DFT results

When MgSc4RuGa2 (R-3m) is calculated with DFT-r2SCAN, the unit-cell parameter a is 4.740 Å and the cell length c is 23.15 Å. When Pd3Ge(010) (#62) (3.9 Å thick film) is calculated with DFT-r2SCAN, the ⟨dNN⟩ is 2.392 Å, the film thickness (nucleus to nucleus) is 2.931 Å and the shortest nearest-neighbor distance is 2.356 Å. When the (010) surface of RhCu5 (C2/m) (5.4 Å film) is calculated with DFT-PBEsol, the WF is 4.87 eV. When InSbGeTe4 (#160) is calculated with rev-vdW-DF2, the volume is 30.4 A^3/atom. We ran PBEsol+DMFT on ScTiCo2(110) (#123) (4.2 Å thick film) and found that its maximum long-time d-shell magnetic moment in the paramagnetic phase is 0.202 Bohr magnetons, its maximum instantaneous local moment of a d shell is 1.638 Bohr magnetons and its quasiparticle mass enhancement factor m*/mb is 1.310. We ran DFT-PBEsol on HfZr2N(010) (#71) (10.9 Å thick film) and found that its density of electronic states g(E) within roughly 0.2 eV on either side of the Fermi level is 0.727 states/eV per atom. We ran DFT-r2SCAN on thallium bromide (#194) and found that its unit-cell parameter a is 4.546 Å and its cell length c is 8.288 Å. We ran HSE06+D3(BJ) on substitutional zirconium on the tungsten site (Zr(W)) (site 2 of 2) in W2TiMoSe8 (#8) (1 out of 4) (remark: doubtful: the cells may differ in a second way, such as a distortion that only some of them made, so their differences needn't come from the stated change) and found that its density of electronic states g(E) within roughly 0.4 eV on either side of the Fermi level is 0.295 states/eV per atom. When Au substituting for Cd in Mg2Ag3Cd3 (P-6m2) (1 in 9) is calculated with DFT-r2SCAN, the unit-cell parameter a is 5.995 Å, the cell length c is 4.811 Å, the avg. dopant–NN distance (12 neighbors) is 2.950 Å and the lattice volume change on a per-atom basis is -1.102 %. When RuSn(110) (#221) (18.1 Å thick film) is calculated with r2SCAN+SOC (remark: doubtful), the WF is 4.61 eV. We ran DFT-r2SCAN on Ru2ZnO6(001) (#136) (9.1 Å thick film) and found that its density of electronic states g(E) within roughly 0.2 eV on either side of the Fermi level is 0.556 states/eV per atom. We ran DFT-PBEsol on ordered In0.8Ga0.2Te0.8Se0.2(100) (#44) (6.4 Å thick film) and found that its WF is 4.53 eV. We ran DFT-HSE06 on Rb substituting for K in KCNSe (P21/c) (1 in 8) and found that its ΔE_sub is -0.01 eV. We ran DFT-r2SCAN on substitutional silicon on the tellurium site (Si(Te)) in beryllium telluride (#216) (1 out of 27) and found that its largest local magnetic moment (spin contribution) is 0.422 Bohr magnetons. When Sc3PdGa2 (#123) is calculated with DFT-HSE06 (remark: doubtful: it includes the strain energy of another functional's geometry), the formation energy per atom is -0.80 eV/atom. We ran DFT-r2SCAN on a neutral barium-site vacancy (V(Ba)) in Ba6HfO8 (#225) (30-site supercell) and found that its M_tot per cell is 2 Bohr magnetons and its largest local magnetic moment (spin contribution) is 0.314 Bohr magnetons. We ran DFT-HSE06 on BaAuGa2(001) (#63) (10.8 Å thick film) (remark: doubtful: it includes the strain energy of another functional's geometry) and found that its surface energy is 0.72 J m-2. We ran HSE12s on a neutral vanadium-site vacancy (v(V)) (site 3 of 4) in Ta3V8Au (#156) (36-site supercell) and found that its density of electronic states g(E) within roughly 0.4 eV on either side of the Fermi level is 0.752 states/eV per atom. We ran HISS on LaNiIn(10-10) (#189) (19.2 Å thick film) (remark: doubtful: it includes the strain energy of another functional's geometry) and found that its surface energy is 1.15 J m-2. When ZrTa4Nb3N8 (#156) is calculated with DFT (LDA) (remark: doubtful), the density of electronic states g(E) within roughly 0.4 eV on either side of the Fermi level is 0.257 states/eV per atom. We ran DFT-HSE06 on ordered Cs0.5Rb0.5K2OCl (#83) (remark: doubtful: the cell and its end members may not have kept one structure) and found that its RbK2OCl–CsK2OCl mixing energy (P4/mbm endmembers as reference) is 2.659 meV/atom. When a thin film exposing the (11-20) face of BaLa3 (with a thickness of about 11 Å) is calculated with HSE12s, the WF is 2.62 eV. We ran DFT (LDA) on a neutral N vacancy in Ca2NI (P63/mmc) (32-atom cell) (remark: doubtful) and found that its M_tot per cell is 0.000 Bohr magnetons and its largest local magnetic moment (spin contribution) is 0.000 Bohr magnetons. We ran r2SCAN+SOC on the (10-10) surface of Mo2C (P-31m) (4.5 Å film) and found that its density of electronic states g(E) within roughly 0.2 eV on either side of the Fermi level is 0.926 states/eV per atom.